langasite-type Sr3Ga3NbSi2O14
functional: r2SCAN
electron band mass: 1.60 m₀

Cu2SiS3 [Imm2, no. 44]
functional: r2SCAN
3d-projected electron count per Cu site in the occupied bands: 9.8
centre of gravity of the occupied Cu 3d states with respect to the top of the valence band: -2.25 eV
3p-projected electron count per Si site in the occupied bands: 2.2
3p-projected electron count per S site in the occupied bands: 4.8
centre of gravity of the occupied S 3p states with respect to the top of the valence band: -4.90 eV